Simulation summary

LDA (VWN) gives Sn2PbCd2S5 [C2/m] (remark: doubtful: it includes the strain energy of another functional's geometry) an alloy formation enthalpy from the C2/m parent compounds Pb3Cd2S5 and Sn3Cd2S5 of 1.057 meV/atom.